First-principles data

Formula  Space group  System  Method  Result
Al  P6/mmm  -  SOGGA  density of states N(E) averaged over approximately EF ± 0.2 eV 0.501 states/eV per atom
Hg3Zn3Se4Te2  P3m1, trigonal  (0001) in-plane biaxial strain of +1%  SOGGA  calculated band-gap energy 0.00 eV
CuAgHgSiS4  I-4  -  mBEEF  atomic volume 20.9 A^3/atom
Cu4Al2InBS8  C2, monoclinic  (001) in-plane biaxial strain of +0.5%  TM  hole effective mass mh* harmonically averaged over directions 0.894 m_e